Calculated properties

* TcPdO4 (space group P21/c), +3% biaxial strain in the (001) plane: PBEsol density of states within about 0.4 eV of the Fermi level 0.578 states/eV per atom, mean in-plane stress, positive in tension 6.230 GPa
* barium strontium platinum silicide (BaSrPt2Si2) (space group #187): OFR2 density of states within about 0.4 eV of the Fermi level 0.715 states/eV per atom
* TiCrIrZn intermetallic (space group #216), up-up-down-down magnetic structure: LDA density of states within about 0.4 eV of the Fermi level 0.695 states/eV per atom, largest spin moment on one atom 2.472 μB, energy relative to the parallel start 206.6 meV per Cr atom
* TaSn2PtS8 (space group P2/m), +1% biaxial strain in the (001) plane: r2SCAN+rVV10 (remark: doubtful: the average over energy may be far from the value at the Fermi level itself, and can even change the other way) density of states within about 0.4 eV of the Fermi level 0.229 states/eV per atom